- wurtzite SiGe [P6₃mc], neutral vacancy on the Ge sublattice, in the germanium-rich limit, using a cell of 36 atoms: PBE formation energy 3.21 eV
- Ge₂SiN₄ [Cc], neutral Si-on-Ge antisite (site 2 of 2), 28-atom supercell, elemental reference states: PET-OMat-S (machine-learned potential) formation energy -2.29 eV
- Sn7Si [P3m1], neutral Sn vacancy (site 6 of 7), 32-atom cell, Si-rich: PW91 (remark: doubtful) formation energy 1.55 eV
- MgInAlO₄ [Imma], neutral vacancy on the Al sublattice, 28-atom supercell, elemental reference states: PBEsol formation energy 11.33 eV
- HfTaSe₃Te [Pm], neutral vacancy on the Se sublattice (site 4 of 6), 24-atom supercell, elemental reference states: PET-MAD-S 1.6 (machine-learned potential) (remark: doubtful: it includes the strain energy of another functional's geometry) formation energy 3.72 eV
- Pb₂SnSe₃ [P3̄m1], neutral vacancy on the Se sublattice (next to 6 Pb), 24-atom supercell, elemental reference states: MACE-MPA-0 (machine-learned potential) formation energy 1.97 eV
- RhPt [P4/mmm], neutral Pt-on-Rh antisite, in the rhodium-rich limit, using a cell of 32 atoms: PBE formation energy 0.06 eV
- ScAlPAs [Pmn21], neutral Al interstitial, 32-atom cell, from the pure elements: PBEsol formation energy -0.06 eV
- monoclinic BiSbO4 [C2/c], neutral Bi-on-Sb antisite, 36-atom cell, from the pure elements: PBE+D3(BJ) (remark: doubtful: it includes the strain energy of another functional's geometry) formation energy 1.51 eV
- TaRhCo₂ [P4/mmm], neutral vacancy on the Co sublattice, 32-atom supercell, elemental reference states: MACE-MPA-0 (machine-learned potential) formation energy 1.95 eV
- Ge₅Si₇ [Cm], neutral Cu at an interstitial site, in the germanium-rich limit, using a cell of 24 atoms: PBE formation energy 1.50 eV
- SrAl₂Si₂ [P3̄m1], neutral Sr self-interstitial, 45-atom supercell, elemental reference states: PET-OMAD-S (machine-learned potential) formation energy 1.03 eV
- MnS [R3̄m], neutral vacancy on the Mn sublattice, in the manganese-rich limit, using a cell of 28 atoms: PBEsol formation energy 0.62 eV
- B3 AlAs, neutral As self-interstitial, in the arsenic-rich limit, using a cell of 54 atoms: PBE+D3 (remark: doubtful: it includes the strain energy of another functional's geometry) formation energy 3.16 eV
- Mg₂CdSnO₄ [Pm], neutral vacancy on the O sublattice (next to 1 Cd, 1 Mg and 2 Sn), 32-atom supercell, elemental reference states: r²SCAN+D3(BJ) (remark: doubtful: it includes the strain energy of another functional's geometry) formation energy 3.39 eV
- CsRbKCrF₆ [F4̄3m], neutral Cs-on-Rb antisite, 40-atom supercell, elemental reference states: PBE (remark: doubtful: it includes the strain energy of another functional's geometry) formation energy 0.01 eV
- TiTa₂NbAl₁₂ [Pmmm], neutral vacancy on the Al sublattice (site 1 of 6), 32-atom supercell, elemental reference states: AM05 (remark: doubtful: it includes the strain energy of another functional's geometry) formation energy 2.58 eV
- Ge₃Si₃C₂ [P3m1], neutral vacancy on the C sublattice (next to 1 Ge and 3 Si), 32-atom supercell, elemental reference states: r²SCAN (remark: doubtful: it includes the strain energy of another functional's geometry) formation energy -1.76 eV
- Si₄CGe₃ [Amm2], neutral vacancy on the Ge sublattice (site 2 of 2), 32-atom supercell, elemental reference states: LDA (remark: doubtful: it includes the strain energy of another functional's geometry) formation energy 0.90 eV
- KAuF₄ [I4/mcm], neutral F self-interstitial, 24-atom supercell, elemental reference states: PBE+D3(BJ) formation energy 0.36 eV
- Sc₃Ga₂N₅ [C2/m], neutral vacancy on the Ga sublattice, 30-atom supercell, elemental reference states: PBEsol formation energy 5.23 eV
- ScGaAl2N4 [Cm], neutral Ga-on-Sc antisite, 32-atom cell, from the pure elements: PBEsol formation energy 1.86 eV
- Si₂CGe [Pmm2], neutral vacancy on the C sublattice (site 3 of 3), 32-atom supercell, elemental reference states: PBEsol (remark: doubtful) formation energy 1.38 eV
- MgZn₂Te₃ [P4̄m2], neutral vacancy on the Zn sublattice (site 1 of 2), 24-atom supercell, elemental reference states: LDA (remark: doubtful: it includes the strain energy of another functional's geometry) formation energy 2.47 eV